* Ca2Cu2Si (space group C2/c): r2SCAN meta-GGA unscreened plasma frequency 1.94 eV, √⟨v_F²⟩ 3.48 ×10⁵ m/s, resistivity–mean free path product (ρλ) 49.7 ×10⁻¹⁶ Ω m², smallest intraband plasma frequency 1.43 eV, maximum plasma energy ħω_p 2.29 eV, best-axis ρλ 40.4 ×10⁻¹⁶ Ω m²
* NaTl2TmF6 (space group C2/m): HSE06 hybrid DFT (remark: 4f levels left out) computed electronic band gap 5.56 eV
* YMgIn (space group P63/mmc): r2SCAN meta-GGA unscreened Drude plasma frequency ħω_p 3.14 eV, minimum unscreened plasma energy over polarizations 2.43 eV, lowest plasmon frequency 11.91 eV, fraction of incident sunlight absorbed by an opaque specimen 47 %, luminous transmittance of a 10 nm thick film 35 %, width of the hyperbolic region 0.00 eV
* Ag3InGa8Se14 (space group Cm): r2SCAN+rVV10 CBM effective mass 0.58 m_e
* ScPaBr6 (space group C2/m): r2SCAN+rVV10 in-plane effective electron mass m*e,∥ 0.75 m_e, m*_DOS (electrons) 4.5 m_e, effective density of states for electrons at T = 300 K 2.4e+20 cm^-3, energy difference from the first conduction band to the next with the same spin 0.03 eV, hole effective mass mp* 2.0 m_e, in-plane mh* 1.4 m_e
* C7H5CuN6S (space group P2_1/c): r2SCAN+rVV10 average QTAIM charge of Cu 0.78 e, average QTAIM charge of C 0.36 e, average QTAIM charge of N -0.76 e, average QTAIM charge of H 0.22 e, average QTAIM charge of S 0.14 e
* FeRuIrSi (space group F-43m): r2SCAN meta-GGA average volume of iron atoms by Bader partitioning 9.0 Å^3, average volume of ruthenium atoms by Bader partitioning 15.0 Å^3, average volume of iridium atoms by Bader partitioning 17.8 Å^3, average volume of silicon atoms by Bader partitioning 9.9 Å^3
* NaCo2InF8 (space group Cmmm): r2SCAN+U distance between the nearest cobalt and fluorine atoms 2.02 Å, distance between the nearest indium and fluorine atoms 2.07 Å, distance between the nearest sodium and fluorine atoms 2.19 Å